Crystal	Symmetry	Functional	Result
CoMnN2	#33	DFT (r2SCAN)	density ρ 5.65 g/cc; energy relative to competing phases 108 meV per atom; cohesive energy of the solid 4.57 eV per atom; DOS(E_F) 0.31 per eV per atom
Ge3Sb2As2Te3	#1	vdW-DF3-opt2	density ρ 6.13 g/cc; energy relative to competing phases 45 meV per atom